Simulation summary

compound & system & method & remark & result \\
\hline
dissociation of adsorbed CH$_3$OH to adsorbed CH$_3$ and OH on the Rh(111) surface with PF$_3$ preadsorbed at a coverage of 3.0 nm⁻² & in-plane cell area 1.01 nm² & RPBE//rev-vdW-DF2 & not checked against measurements & ΔE$_{rxn}$ (species adsorbed separately) 0.33 eV \\
reaction Ni(Cp)* → Ni(cyclo[CCHCHCHCH])* + H* on Si-terminated NiSi2(111) precovered with 15.6 Ni per nm² & in-plane cell area 1.15 nm² & RPBE//rev-vdW-DF2 & - & E$_a$ from the adsorbed reactant 1.33 eV; reverse activation energy relative to the separately adsorbed products 0.21 eV \\